Calculated properties

r2SCAN+rVV10 run on CdAl4As4Se (#160) finished: shear modulus = 36 GPa, Young's modulus = 93 GPa
r2SCAN+rVV10 run on bismuth monosulfide (#164) finished: shear modulus = 18 GPa, Young's modulus = 47 GPa
r²SCAN run on SrCa2(PO4)2 (#166) finished: mean atomic volume = 11.8 Å^3/atom
r2SCAN+rVV10 run on ZnPdTeO6 (#163) finished: shear modulus = 67 GPa, Young's modulus = 175 GPa
r2SCAN0 run on RbBaP3O9·3H2O (P-1) finished: calculated minimum direct band gap = 8.27 eV, theoretical density = 2.97 g cm⁻³, energy relative to the most stable decomposition products = 42 meV/atom
r2SCAN+U run on Bi3FeO7 (#4) finished: shear modulus = 51 GPa, Young's modulus = 130 GPa
r2SCAN+U run on LiMo2O4 (Imma) finished: E(trial's own order) − E(lowest order found, collinear or not) = 0.0 meV per magnetic atom, stabilisation energy of non-collinear magnetic order at fixed crystal structure = 1.9 meV per magnetic atom, noncollinear stabilization energy relative to the most stable collinear configuration = 0.0 meV per magnetic atom, noncoplanar stabilization energy relative to the most stable coplanar or collinear spin configuration = 0.0 meV per magnetic atom, energy gain of the most stable spin configuration, collinear or otherwise, over ferromagnetic alignment = 103.8 meV per magnetic atom, μ₀M (noncollinearity allowed) = 0.00 T
r²SCAN run on NdMg2RuO6 (#7), (11-3) slab finished: surface formation energy = 1.47 J/m2